Calculated properties

Compound, Symmetry, Case, Functional, Remark, Result
Zr2WAl, P4/mmm, -, optPBE-vdW, -, density of states within about 0.2 eV of the Fermi level 0.596 states/eV per atom; mean Fermi velocity 4.213 10⁵ m/s; shear modulus (Hill average) 54.35 GPa; Young's modulus (Hill average) 142.7 GPa; elastic constant C11 197.3 GPa; elastic constant C12 104.0 GPa
cubic IrCo, "Pm-3m, no. 221", -, PBEsol, not the ground state, density of states within about 0.2 eV of the Fermi level 2.000 states/eV per atom; mean Fermi velocity 2.647 10⁵ m/s; spin polarisation near the Fermi level -29.07 %; elastic constant C11 144.3 GPa; elastic constant C12 337.7 GPa; elastic constant C44 218.6 GPa
cubic CaMgNi4, "F-43m, no. 216", -, LDA, -, density of states within about 0.2 eV of the Fermi level 1.073 states/eV per atom
Rh4Ru, R-3m, -, BEEF-vdW, -, density of states within about 0.2 eV of the Fermi level 1.199 states/eV per atom
orthorhombic Ni2Cu3, "Immm, no. 71", +1% biaxial strain in the (100) plane, SCAN+rVV10, -, density of states within about 0.2 eV of the Fermi level 0.862 states/eV per atom; largest spin moment on one atom 0.445 μB
Heusler MnCo2Sb, -, -, OFR2, -, density of states within about 0.2 eV of the Fermi level 0.210 states/eV per atom; mean Fermi velocity 7.602 10⁵ m/s; spin polarisation near the Fermi level 99.40 %; largest spin moment on one atom 3.519 μB
tetragonal ScRhIn5, "P4/mmm, no. 123", +1% uniaxial strain along [100], r2SCAN, -, "density of states within about 0.2 eV of the Fermi level 0.305 states/eV per atom; energy relative to the unstrained cell 0.762 meV/atom; uniaxial stress, positive in tension 1.171 GPa"
rhombohedral RbReF6, "R-3, no. 148", on the lattice of CsReF6, r2SCAN, "doubtful: the average over energy may be far from the value at the Fermi level itself, and can even change the other way", density of states within about 0.2 eV of the Fermi level 0.774 states/eV per atom
cubic Ta5Ti3, "Im-3m, no. 229", on the lattice of Ta5W3, r2SCAN+D3(BJ)+SOC, -, density of states within about 0.2 eV of the Fermi level 1.587 states/eV per atom
orthorhombic MnFe2, "Fmmm, no. 69", "+1.6% biaxial strain in the (001) plane, other dimensions held", LDA (VWN), -, density of states within about 0.2 eV of the Fermi level 1.291 states/eV per atom; mean Fermi velocity 2.873 10⁵ m/s; spin polarisation near the Fermi level 44.00 %; largest spin moment on one atom 2.079 μB
orthorhombic Pt2Pd3Ni3, "Pmmm, no. 47", -, LDA, -, density of states within about 0.2 eV of the Fermi level 1.679 states/eV per atom; spin polarisation near the Fermi level -49.48 %; largest spin moment on one atom 0.701 μB
hexagonal CoCuAl6, "P-6m2, no. 187", -, SCAN, doubtful, density of states within about 0.2 eV of the Fermi level 0.364 states/eV per atom
SnWSSe3, Pm, -, r2SCAN+rVV10, -, density of states within about 0.2 eV of the Fermi level 0.230 states/eV per atom
tetragonal Cu5Al4, "I4/mmm, no. 139", -1% uniaxial strain along [100], LDA, -, density of states within about 0.2 eV of the Fermi level 0.334 states/eV per atom
B27 titanium monosilicide, -, +6.75% shear strain between [001] and [010], r2SCAN, -, density of states within about 0.2 eV of the Fermi level 0.290 states/eV per atom; energy relative to the unstrained cell 20.93 meV/atom; shear stress 6.649 GPa
Ti6MoFe, I4/mmm, +0.75% uniaxial strain along [001], rMS-RPBEl, -, density of states within about 0.2 eV of the Fermi level 1.248 states/eV per atom
orthorhombic Rh4CuAl3, "Pmmm, no. 47", at 1.5 GPa, AM05+SOC, -, density of states within about 0.2 eV of the Fermi level 0.421 states/eV per atom
ScAg5As, P4/mmm, -, r2SCAN, -, density of states within about 0.2 eV of the Fermi level 0.515 states/eV per atom; shear modulus (Hill average) 21.45 GPa; Young's modulus (Hill average) 59.45 GPa; elastic constant C11 108.6 GPa; elastic constant C12 70.25 GPa; elastic constant C13 78.57 GPa
La4ZnAg2In, R-3m, -, optB88-vdW, -, density of states within about 0.2 eV of the Fermi level 1.117 states/eV per atom
monoclinic Ni2Cu, "P2/m, no. 10", -, TM, -, density of states within about 0.2 eV of the Fermi level 1.034 states/eV per atom; spin polarisation near the Fermi level -61.32 %; largest spin moment on one atom 0.576 μB
monoclinic ZrSnSe4, "P2/m, no. 10", on the lattice of ZrTiSe4, vdW-DF, -, density of states within about 0.2 eV of the Fermi level 0.221 states/eV per atom
tetragonal RuCuAl2, "P4/mmm, no. 123", -, BEEF-vdW, -, density of states within about 0.2 eV of the Fermi level 0.306 states/eV per atom; mean Fermi velocity 6.531 10⁵ m/s
tetragonal PtAlIn, "P4/nmm, no. 129", -, PBEsol, -, density of states within about 0.2 eV of the Fermi level 0.383 states/eV per atom
Fe2Co3Pd4, C2/m, -, HSE06, -, density of states within about 0.2 eV of the Fermi level 0.329 states/eV per atom; spin polarisation near the Fermi level -40.43 %; largest spin moment on one atom 3.515 μB
VSe, P63/mmc, +1.2% biaxial strain in the (10-10) plane, v2-sregTM, not the ground state, density of states within about 0.2 eV of the Fermi level 0.323 states/eV per atom; mean Fermi velocity 2.596 10⁵ m/s; spin polarisation near the Fermi level 13.25 %; largest spin moment on one atom 2.533 μB
monoclinic Hf5Au, "C2/m, no. 12", -, SG4, -, density of states within about 0.2 eV of the Fermi level 1.208 states/eV per atom
tetragonal W3Al, "P4/mmm, no. 123", -, HSE06, -, density of states within about 0.2 eV of the Fermi level 0.473 states/eV per atom
cubic TaMoW2, "Fm-3m, no. 225", -, SCAN, -, density of states within about 0.2 eV of the Fermi level 0.425 states/eV per atom
cubic Ca3ZnO, "Pm-3m, no. 221", -, PBEsol, -, density of states within about 0.2 eV of the Fermi level 0.667 states/eV per atom; shear modulus (Hill average) 34.52 GPa; Young's modulus (Hill average) 84.53 GPa; elastic constant C11 85.38 GPa; elastic constant C12 34.00 GPa; elastic constant C44 42.07 GPa
hexagonal ZrNbSi2, "P-6m2, no. 187", at 5 GPa, r2SCAN, -, density of states within about 0.2 eV of the Fermi level 0.445 states/eV per atom; mean Fermi velocity 5.782 10⁵ m/s
tetragonal ZrNi2Si2, "I4/mmm, no. 139", -, rMS-RPBEl, -, density of states within about 0.2 eV of the Fermi level 0.560 states/eV per atom
TaB, Cmcm, -0.5% biaxial strain in the (001) plane, PBEsol, -, "density of states within about 0.2 eV of the Fermi level 0.205 states/eV per atom; mean Fermi velocity 6.695 10⁵ m/s; energy relative to the unstrained cell 1.315 meV/atom; mean in-plane stress, positive in tension -3.229 GPa"